DFT results

compound  space group  system  functional  remark  result  measured
HfAu5Zn4  P4/mmm  -  r²SCAN+D3(BJ)-ATM  -  near-Fermi-level density of states (DOS, window half-width ≈ 0.4 eV) 0.365 states/eV per atom  -
Cs2InBr5  I4mm  -  PET-OMat-S+D3(BJ) (machine-learned potential)  -  elastic modulus C44 3.45 GPa; highest zone-center phonon frequency of the computed cell 208.9 1/cm; ν (Hill average) 0.355; longitudinal wave speed c_L in a polycrystal 1.947 km s⁻¹; polycrystalline transverse sound velocity 0.923 km s⁻¹; Debye temperature from elastic constants 89.35 K  -
barium zincate (100) surface  Pnma  14.9 Å thick film  PBEsol+D3(BJ)  -  theoretical lowest direct band-gap energy E_dir 1.835 eV  -
rhombohedral barium titanate  -  -  HSE06  -  theoretical largest gap near E_F 4.078 eV; theoretical HOMO-LUMO energy gap ΔE_HL 4.078 eV  BaTiO3 (tetragonal, P4mm): band gap 3.2 eV
Ga3Al2PAs4 (010) surface  Cm  8.0 Å thick film  LDA  -  VBM depth below vacuum 5.41 eV  -
tantalum pentoxide  Cmmm  rhenium-for-tantalum substitution (Re_{Ta}), 1/8 substitution  SCAN+rVV10  doubtful: the moment doesn't fit the electron count, so bands are partly filled on this k-mesh  net spin magnetic moment per cell 1.333 μ_B; max. atomic spin moment m_s 1.032 μ_B  -
Ba2Ag (10-10) surface  P-3m1  16.4 Å thick film  r²SCAN+SOC  -  vacuum work function 2.24 eV  -
wurtzite boron phosphide  -  arsenic-for-boron substitution (As_{B}), 1/24 substitution  r2SCAN  -  unit-cell parameter a 3.232 Å; lattice parameter c 5.305 Å; average nearest-neighbor distance at the 4-coordinate dopant site 2.309 Å; lattice volume change on a per-atom basis 2.771 %  -
CdHg2Se2Te  Cm  sulfur-for-tellurium substitution (S_{Te}), 1/6 substitution  HSE06  -  ΔE_sub -0.04 eV  -
Ba5SnS6 (010) surface  C2/m  19.9 Å thick film  r²SCAN+SOC  -  CBM depth below vacuum 1.09 eV  -
Mg3Pb5S7Se  Cm  -  r2SCAN  -  unit-cell parameter a 6.953 Å; lattice constant b 4.015 Å; lattice parameter c 27.08 Å  -
NiSeS  P213  cobalt-for-nickel substitution (Co_{Ni}), 1/8 substitution  optB88-vdW  doubtful: it includes the strain energy of another functional's geometry  ΔE_sub -0.31 eV  -
Co4W2Si3Ge  Amm2  -  PBEsol  -  bulk elastic modulus 233 GPa  -
BaAg2GeSe4  I222  -  HSE06  -  theoretical largest gap near E_F 1.020 eV; theoretical HOMO-LUMO energy gap ΔE_HL 1.020 eV  band gap 1.57 eV (orthorhombic)
Pd6Ag5Bi (010) surface  Cmmm  18.7 Å thick film  HSEsol  doubtful: it includes the strain energy of another functional's geometry  specific surface energy 1.28 J/m^2  -
PtTe2  P-3m1  -  WC  -  near-Fermi-level density of states (DOS, window half-width ≈ 0.4 eV) 0.400 states/eV per atom  -
TiTaNb (100) surface  I4mm  4.9 Å thick film  MGGAC  -  near-Fermi-level density of states (DOS, window half-width ≈ 0.2 eV) 0.999 states/eV per atom  -
Mo3Rh  Pm-3n  -  HSE06  doubtful: it includes the strain energy of another functional's geometry  E_f 0.05 eV atom⁻¹  -
ScCoAl5  P4/mmm  neutral aluminum monovacancy (V_{Al}) (12-fold site), 28-atom supercell, elemental reference states  r²SCAN+rVV10  -  defect formation energy 2.07 eV  -
Al5Ga3Ge4O20  P1  -  PBEsol  -  E_f -2.34 eV atom⁻¹  -
O3-cobalt dioxide  -  isolated sheet, 1L nanosheet  HSE06+D3(BJ)  doubtful  theoretical energy gap 2.71 eV  -
NbRhNi  Amm2  (010) surface, 3.6 Å film  r²SCAN+rVV10  -  theoretical energy gap 0.00 eV  -
CsNaZnS2 (100) surface  C2/c  10.0 Å thick film  r2SCAN  -  VBM depth below vacuum 4.73 eV  -
MgLaSc2Pd4  R-3m  -  r2SCAN  -  unit-cell parameter a 4.561 Å; lattice parameter c 26.40 Å  -